Calculated properties

Co2Ni3 [I4/mmm] / r2SCAN meta-GGA / E_form -0.01 eV atom⁻¹
Ca16AlSn14TaO48 [P-1], no spin / r2SCANh / E_form -2.60 eV atom⁻¹
LiSrSb [Pnma] / r2SCAN meta-GGA / E_form -1.14 eV atom⁻¹
Zn2PtO4 [Imma] / r2SCAN meta-GGA / E_form -1.22 eV atom⁻¹
BaTi5O11 [P2_1/c] / r2SCAN meta-GGA / E_form -3.37 eV atom⁻¹
NaGa4 [I4/mmm] / r2SCAN+rVV10 / E_form -0.18 eV atom⁻¹
Zr3Ti2Si3 [P6_3/mcm] / DFT (PBEsol) / E_form -0.92 eV atom⁻¹
Ta11Rh4 [P4_2/mnm] / r2SCAN meta-GGA / E_form -0.36 eV atom⁻¹
MgHf23N12 [Pmm2] / r2SCAN meta-GGA / E_form -1.29 eV atom⁻¹
Ag16Cu8AuO4(PO4)7 [P1] / r2SCAN meta-GGA / E_form -1.10 eV atom⁻¹
ZrFe2Si2 [I4/mmm] / r2SCAN meta-GGA / E_form -0.56 eV atom⁻¹
AgMgInSe3 [Cm] / HSE06 hybrid DFT / E_form -0.82 eV atom⁻¹